{"compound": "a shorted capacitor of wurtzite Al0.67Sc0.33N (0001) between Ti-ended TiN(111) electrodes", "system": "8 cation planes thick, ordered alloy with zigzag chains of the rarer cation, rock-salt TiN strained to fit the film, abrupt single-domain model, with 1/3 H added for each outermost cation at its top interface, polarized toward the top interface", "method": "PBEsol with a finer k-mesh on r2SCAN+rVV10 geometries", "remark": "not checked against measurements; the electrode is strained by up to 5.6%; includes any change in the interface's reconstruction", "hydrogenation energy of the interface relative to the stoichiometric one, referenced to H₂ at 0 K, uncorrected [eV per H added]": -1.08}